Computed values

compound & space group & system & functional & remark & result & lab value \\
\hline
CaYMg$_{14}$ & No. 123 & - & DFT (r2SCAN) & - & orbital-resolved DOS at E$_{F}$ for Ca 3d (eV⁻¹ per Ca atom) 0.76; orbital-resolved DOS at E$_{F}$ for Y 4d (eV⁻¹ per Y atom) 1.17 & - \\
VPd$_{5}$Al & No. 123 & - & DFT (r2SCAN) & - & atomic volume 15.2 Å³ per atom & - \\
Pd$_{8}$ZnSe$_{2}$ & No. 8 & - & DFT (r2SCAN) & - & average Pd Bader charge -0.05 e; average Zn Bader charge 0.54 e; average Se Bader charge -0.08 e & - \\
LiTiCl$_{4}$ & No. 10 & - & r2SCAN+U+rVV10 shifted to the HSE06 gap & - & refractive index extrapolated to infinite wavelength 1.87; clamped-ion dielectric permittivity ε(∞) 3.49; real refractive index (589 nm) 1.92; Δn(λ → ∞) 0.137; birefringence (λ = 589 nm) 0.162; Abbe number (ν$_{d}$) 24 & LiTiCl4 (phase not stated): refractive index 1.876 (single crystal, least principal value) \\
Y$_{2}$BeO$_{4}$ & No. 62 & - & DFT (r2SCAN) & - & bandgap pressure coefficient α$_{P}$ 19.3 meV/GPa; theoretical band gap volume deformation potential -2.15 eV; theoretical a$_{V}$ (lowest direct gap) -2.15 eV; bulk modulus (K) 111 GPa & - \\
Co$_{3}$P$_{2}$ & No. 115 & - & DFT (r2SCAN) & - & ρλ along the worst axis 15.9 ×10⁻¹⁶ Ω m²; transport spin polarization 6 % & - \\
Na2YSbSe4 & P2/m & 121Sb Mössbauer spectrum & r2SCAN+rVV10 & - & δ$_{IS}$ (Sb, rel. to InSb) -8.37 mm/s; antimony nuclear quadrupole coupling e²Qq -0.75 mm/s; electric field gradient V$_{zz}$ at Sb 1.72 ×10²¹ V/m²; η$_{Q}$(Sb) 0.33 & - \\
Zn$_{2}$(O$_{2}$)(SeO$_{4}$)$_{2}$ & No. 14 & - & DFT (r2SCAN) & - & C$_{44}$ 11.6 GPa; C$_{55}$ 9.5 GPa; C$_{66}$ 12.1 GPa; C$_{15}$ 0.3 GPa; C$_{25}$ -0.1 GPa; C$_{35}$ 9.1 GPa & - \\
EuPtCd & No. 62 & - & DFT (r2SCAN) & - & N(E$_{F}$) including spin-orbit coupling 0.85 per eV per atom & - \\
KPO2F2 & Pnma & - & DFT (r2SCAN) & - & electron density-of-states effective mass 0.57 m_e; conduction band effective density of states N$_{c}$ at room temperature 1.1e+19 per cm³; energy difference between the first and second conduction bands 1.89 eV; effective mass of a hole (m*$_{h}$) 8.0 m_e; m$_{h}$* (DOS) 14 m_e; N$_{v}$ at room temperature 1.2e+21 per cm³ & - \\
MgCu$_{2}$Ga & No. 194 & - & DFT (r2SCAN) & - & C$_{11}$ 194 GPa; C$_{12}$ 82.6 GPa; C$_{13}$ 42.6 GPa; C$_{33}$ 163 GPa; C$_{44}$ 56.6 GPa & - \\
Rb$_{2}$CaGeBr$_{6}$ & No. 225 & - & r2SCAN+rVV10 & - & energy separation between the two highest valence bands 0.78 eV & - \\
V4O5F7 & P1 & - & r2SCAN+U & - & distance to the convex hull 5 meV per atom; D$_{calc}$ 3.48 g/cm³ & - \\
Na$_{2}$CoAuH$_{6}$ & No. 164 & - & r2SCAN shifted to the HSE06 gap & - & theoretical absorption threshold measured from the band-gap energy 0.72 eV; direct absorption edge (α = 10 μm⁻¹) 3.17 eV; optical absorption coefficient for vertical transitions at a wavelength of 589 nm 0.00 per μm; limiting efficiency of a 0.5-micrometre-thick solar cell based on the direct absorption spectrum 8.9 % & - \\
TaVNi & No. 74 & - & DFT (r2SCAN) & - & ratio of absorption cross-section to particle volume for a small sphere suspended in water at wavelengths of 400 to 700 nm 11 μm²/μm³; ratio of absorption cross-section to particle volume for a small sphere suspended in water at wavelengths of 700 to 1350 nm 3.8 μm²/μm³ & - \\
W$_{5}$N$_{6}$ & No. 193 & - & DFT (r2SCAN) & - & unscreened Drude plasma energy 1.74 eV; lowest plasmon frequency 17.40 eV; percentage of solar radiation absorbed by an opaque slab 53 %; daylight transmission at 10 nm thickness 24 %; hyperbolic window width 0.00 eV; average interband ε₂ between 800 and 2500 nm 16 & - \\
YPd$_{2}$Ga$_{5}$ & No. 71 & - & DFT (r2SCAN) & - & CIE 1976 lightness 83; CIE a* -2; color parameter b* 0.00; chroma (C*$_{ab}$) 2 & - \\
RaBi2O6 & P-31m & - & r2SCAN shifted to the HSE06 gap & - & theoretical absorption threshold measured from the band-gap energy 0.55 eV; direct absorption edge (α = 10 μm⁻¹) 3.48 eV; optical absorption coefficient for vertical transitions at a wavelength of 589 nm 0.00 per μm; limiting efficiency of a 0.5-micrometre-thick solar cell based on the direct absorption spectrum 3.4 % & - \\
Ca$_{4}$La$_{2}$Bi$_{3}$O$_{2}$ & No. 139 & - & r2SCAN+rVV10 & metallic, and in good metals electrons carry most of the heat & B/G 1.58; longitudinal speed of sound 4.03 km/s; v$_{t}$ 2.36 km/s; mean sound velocity v$_{m}$ 2.61 km/s; Debye characteristic temperature 260 K; minimum lattice thermal conductivity κ$_{min}$ 0.54 W/m-K & - \\
Ba$_{2}$Ir$_{2}$In & No. 71 & - & DFT (r2SCAN) & - & optical reflectivity R at 450 nm 47 %; optical reflectivity R at 550 nm 47 %; optical reflectivity R at 633 nm 48 %; optical reflectivity R at 650 nm 49 % & - \\
MgGa$_{2}$Br$_{8}$ & No. 12 & - & r2SCAN+rVV10 & - & electron mass parallel to the a-axis 0.37 m_e; conduction-band effective mass along b 0.50 m_e; out-of-plane (⊥ ab) electron effective mass m* 0.89 m_e & - \\
Rh7Pt5 & C2/m & - & DFT (r2SCAN) & - & real part of the dielectric function at 633 nm -33; imaginary part of the dielectric constant at a wavelength of 633 nm 28 & - \\
TiNiSn & No. 62 & - & DFT (r2SCAN) & - & ratio of absorption cross-section to particle volume for a small sphere suspended in water at wavelengths of 400 to 700 nm 13 μm²/μm³; ratio of absorption cross-section to particle volume for a small sphere suspended in water at wavelengths of 700 to 1350 nm 4.9 μm²/μm³ & - \\
Sr$_{3}$Ir$_{2}$Ge$_{3}$ & No. 63 & - & DFT (r2SCAN) & - & real part of the dielectric function at 633 nm -0.57; imaginary part of the dielectric constant at a wavelength of 633 nm 11 & - \\
LaY2Pd4Ga2 & C2/m & - & DFT (r2SCAN) & - & atomic volume 20.8 Å³ per atom & - \\
Cu$_{3}$Si & No. 25 & - & DFT (r2SCAN) & - & C$_{44}$ 57.4 GPa; C$_{55}$ 55.8 GPa; C$_{66}$ 69.9 GPa & - \\
MgAgAs-type LuNiSb & - & - & DFT (r2SCAN) & - & average QTAIM atomic volume of Lu 14.9 Å³; average QTAIM atomic volume of Ni 16.5 Å³; average QTAIM atomic volume of Sb 29.0 Å³ & - \\
C$_{16}$H$_{18}$Cl$_{2}$N$_{2}$O$_{10}$Pd & No. 2 & - & r2SCAN+rVV10 & - & distance to the convex hull 190 meV per atom; energy of cohesion 4.82 eV/atom; D$_{calc}$ 1.91 g/cm³ & - \\
Ni3RhZn4 & Pmmm & - & DFT (r2SCAN) & - & average Ni Bader charge -0.20 e; average Rh Bader charge -0.60 e; average Zn Bader charge 0.30 e & - \\
PrNdO$_{2}$Br$_{2}$ & No. 99 & - & r2SCAN+rVV10 & - & effective mass of holes in the a–b plane 1.6 m_e; m$_{h}$* along c 1.3 m_e & - \\
CsRbGeTeS$_{2}$ & No. 12 & - & hybrid DFT (HSE06) & - & theoretical E$_{gap}$ 2.52 eV & - \\
TiW$_{7}$ & No. 123 & - & DFT (r2SCAN) & - & ΔE$_{f}$ -0.07 eV/atom & - \\